We ran transition-state theory on optB88-vdW//r²SCAN+rVV10 on the reaction O-H* + Ru(C6H6)(chd) → O-Ru(C6H6)(chd·H)* (Ru(C6H6)(chd) = (benzene)(1,3-cyclohexadiene)ruthenium) at a full inhibitor layer of bis(dimethylamino)dimethylsilane (bound by SiMe2(NMe2)2 + H* → SiC4H12N* + C2H7N; 0.7 per nm²) on methylated amorphous SiO$_2$ with 2.8 Si-CH$_3$/nm² and 1.4 OH/nm² (model of SiOCH) (1.45 nm² cell, gas at 10 Pa) (remark: not checked against measurements; a spectator ligand has slipped on or left its metal; one patch of a glass that a learned potential made; the slab may have a lower form; with estimated vibrations) and found that its Arrhenius activation energy of the reaction from the adsorbed state at 250 °C is 2.01 eV, its log10 k$_{fwd}$ (k$_{fwd}$ in s⁻¹, adsorbed reactant) at 250 °C is -7.8, its log10 of the rate constant of the reverse reaction in s⁻¹ at 250 °C is -1.8 and its log10 of the reaction probability at 250 °C is -18.2.